GaZn4Au3Ba2 (space group P-4m2) / r2SCAN / E_form -0.49 eV atom⁻¹
LaTe3 (space group Cmcm) / r²SCAN+rVV10 / band center ε_5p − EF of occupied Te states -2.48 eV
Pd12ZnBi3 (space group P4/mmm) / r2SCAN / principal EFG component Vzz at the Zn site 0.76 ×10²¹ V/m² / asymmetry parameter of the electric field gradient at Zn 0.00 / Zn quadrupolar coupling magnitude 2.25 MHz / highest ν_NQR(Zn) 0.675 MHz
Ac3CmZr4O14 (space group R-3m) / r2SCAN / principal EFG component Vzz at the Ac site -30.8 ×10²¹ V/m² / asymmetry parameter of the electric field gradient at Ac 0.14
GaIr2Sc6 (space group Immm) / r2SCAN / unscreened plasma energy of the conduction electrons 1.64 eV / minimum unscreened ħω_p over polarizations 1.33 eV / lowest bulk plasmon energy 13.10 eV / Q_LSP (−ε′/ε″) at 633 nm 0.07 / solar absorptivity of the opaque material 44 % / luminous transmittance of a 10 nm thick film 27 %
C15H23NO (space group C2) / r²SCAN+rVV10 / N 2p orbital occupancy per atom 3.5 / N 2p-band center vs. VBM (occupied states) -3.20 eV
Zn2Pd8Fe (space group Immm) / r2SCAN / principal EFG component Vzz at the Fe site 1.31 ×10²¹ V/m² / asymmetry parameter of the electric field gradient at Fe 0.87 / principal EFG component Vzz at the Zn site 0.60 ×10²¹ V/m² / asymmetry parameter of the electric field gradient at Zn 0.81 / Zn quadrupolar coupling magnitude 1.78 MHz / highest ν_NQR(Zn) 0.485 MHz
IrY2O6 (space group P21/c) / r2SCAN / principal EFG component Vzz at the Y site -8.33 ×10²¹ V/m² / asymmetry parameter of the electric field gradient at Y 0.81
GaNi7 (space group Fm-3m) / r2SCAN / mean atomic volume 10.8 Å^3/atom
PuFrSbO6 (space group C2/m) / r²SCAN shifted to the HSE06 gap / n∞ 2.08 / optical permittivity ε_opt 4.31 / optical constant n at 589 nm 2.23 / birefringence in the long-wavelength limit 0.072 / optical birefringence at 589 nm 0.175 / optical absorption edge at 1 μm⁻¹ (direct transitions only) 2.25 eV
Sn3InRh (space group C2/m) / r2SCAN / N(EF) including spin-orbit coupling 0.33 per eV per atom
AlSc2Si2 (space group C2/m) / r2SCAN / NN Si–Si separation 2.39 angstrom / Al–Si nearest-neighbor distance 2.47 angstrom / Sc–Si nearest-neighbor distance 2.77 angstrom
AlAgK2As2 (space group Ibam) / r²SCAN+rVV10 / As 4s-band center vs. VBM (occupied states) -10.27 eV / As 4p orbital occupancy per atom 4.3 / As 4p-band center vs. VBM (occupied states) -2.21 eV
PdV4S8 (space group P63/mmc) / r2SCAN / mean atomic volume 16.6 Å^3/atom
Au2Pd3Y (space group Cmmm) / r2SCAN / perceptual lightness L* 75 / CIELAB a* (+ red, − green) 1 / b* (CIELAB color) 0.00 / CIELAB chroma 1
NiPSe (space group Pmn21) / r2SCAN / average interband ε₂ between 800 and 2500 nm 23